CH<sub>3</sub>C(C)CH adsorbate on Ni(111); rev-vdW-DF2; d(C_ads–Ni_surf), shortest: 1.82 angstrom; longest intra-adsorbate C-C bond length: 1.50 angstrom; length of the longest C-H bond within the adsorbed species: 1.11 angstrom
cyclopentadiene adsorbed on Al/Ni-terminated NiAl(110); rev-vdW-DF2; d(C_ads–Ni_surf), shortest: 2.08 angstrom; d(C_ads–Al_surf), shortest: 2.50 angstrom; longest intra-adsorbate C-C bond length: 1.52 angstrom